Calculated properties

second transition state in the aqueous cleavage of the Ge-O bond of Ge(OH)F2-OSiH3 (a cluster model of SiGe's oxide) by HF with H3O⁺, 3 further explicit waters, etchant at 1 mol/L, its parts already together, associative path; at this point: Ge-O forms and H transfer
functional: B3LYP-D4/C-PCM
Ge(central)–O(leaving) bond length: 1.856 Å
imaginary-mode frequency ν_i (magnitude): 81 cm⁻¹
forming Ge–O bond distance: 2.852 Å
angle between the incoming and leaving groups at the reaction center: 88 degrees

gaseous Ge(OH)(iPr-amd)⁺, doublet, cation of: (N,N'-diisopropylacetamidinato)(hydroxo)germanium
functional: ωB97X-D3(BJ)
germanium–oxygen distance: 1.750 Å
shortest distance from the central germanium atom to a ligand nitrogen atom: 1.906 Å
longest Ge–N distance from the central atom to a ligand: 1.914 Å
N–Ge–N interatomic angle: 69 degrees
smallest nitrogen–germanium–oxygen angle: 109 degrees
maximum N-Ge-O angle: 114 degrees